Calculated properties

TASK run on La₃CuGe₃ (space group Imm2), -2% (001) biaxial strain finished: density of electronic states g(E) within roughly 0.2 eV on either side of the Fermi level = 0.681 states/eV per atom
PBEsol run on HfTiPd2W2 (space group Imm2), +2.25% uniaxial strain along [010] finished: density of electronic states g(E) within roughly 0.2 eV on either side of the Fermi level = 1.161 states/eV per atom, energy relative to the unstrained structure = 7.135 meV/atom, uniaxial tensile stress (negative in compression) = 5.444 GPa
MS-B86bl run on SrCa2LaIr (space group P4/mmm) finished: density of electronic states g(E) within roughly 0.2 eV on either side of the Fermi level = 0.752 states/eV per atom
r2SCAN+SOC run on TaCu (space group Pnma), fixed TaIr cell (remark: doubtful: it relaxed to a cell whose proportions differ from the given one's by over 8%) finished: density of electronic states g(E) within roughly 0.2 eV on either side of the Fermi level = 0.624 states/eV per atom
r²SCAN run on PbSi₃Ge₄ (space group R3m), -1.5% (0001) biaxial strain finished: density of electronic states g(E) within roughly 0.2 eV on either side of the Fermi level = 0.142 states/eV per atom, energy relative to the unstrained structure = 4.741 meV/atom, average of the two in-plane principal stresses (tension taken as positive) = -2.155 GPa
BEEF-vdW run on CaCu₂SiP (space group I4mm) finished: density of electronic states g(E) within roughly 0.2 eV on either side of the Fermi level = 0.207 states/eV per atom
r2SCAN+SOC run on LaNi3ZnAl (space group P2/m) finished: density of electronic states g(E) within roughly 0.2 eV on either side of the Fermi level = 0.706 states/eV per atom
r²SCAN run on AgAuCuZn (space group Pmmm), on the lattice of RhAuCuZn finished: density of electronic states g(E) within roughly 0.2 eV on either side of the Fermi level = 0.263 states/eV per atom, average Fermi velocity = 10.84 10⁵ m/s, ħω_p (directional average) = 8.687 eV, directionally averaged resistivity–mean free path product = 8.161 10⁻¹⁶ Ω m²
MS-PBEl run on PdO₂F (space group C222₁) finished: density of electronic states g(E) within roughly 0.2 eV on either side of the Fermi level = 0.488 states/eV per atom
PBEsol run on Sb₄GaP₄As (space group Imm2), fixed In₄GaP₄As cell finished: density of electronic states g(E) within roughly 0.2 eV on either side of the Fermi level = 0.492 states/eV per atom
WC run on ScHf₄Ti (space group Amm2) finished: density of electronic states g(E) within roughly 0.2 eV on either side of the Fermi level = 0.771 states/eV per atom
HSE06 run on SnPb3C2Ge2 (space group Pmm2), -0.8% biaxial strain in the (001) plane finished: density of electronic states g(E) within roughly 0.2 eV on either side of the Fermi level = 0.210 states/eV per atom, energy relative to the unstrained structure = 1.040 meV/atom, average of the two in-plane principal stresses (tension taken as positive) = -0.900 GPa
PBEsol run on Pt5AlGa (space group P4/mmm) finished: density of electronic states g(E) within roughly 0.2 eV on either side of the Fermi level = 0.730 states/eV per atom, VRH shear modulus G = 81.46 GPa, Young's modulus (Voigt–Reuss–Hill average) = 216.7 GPa, elastic tensor component C11 = 301.6 GPa, elastic tensor component C12 = 190.9 GPa, elastic tensor component C13 = 172.2 GPa
HSE06 run on Cu2AgB (space group R3m), on the lattice of Pd2AgB (remark: doubtful: the k-mesh, or the interpolation on it, may be too coarse) finished: density of electronic states g(E) within roughly 0.2 eV on either side of the Fermi level = 0.239 states/eV per atom, average Fermi velocity = 8.551 10⁵ m/s
rev-vdW-DF2 run on Cd₃Sb₂ (space group P-3m1), fixed In₃Sb₂ cell finished: density of electronic states g(E) within roughly 0.2 eV on either side of the Fermi level = 0.477 states/eV per atom
PBEsol run on RuCuAl2 (space group R3m), on the lattice of AgCuAl2 finished: density of electronic states g(E) within roughly 0.2 eV on either side of the Fermi level = 0.546 states/eV per atom, ħω_p (directional average) = 5.104 eV, basal-plane Drude plasma energy ħω_p = 4.264 eV, c-axis Drude plasma frequency = 6.463 eV, directionally averaged resistivity–mean free path product = 11.71 10⁻¹⁶ Ω m², basal-plane ρλ = 14.49 10⁻¹⁶ Ω m²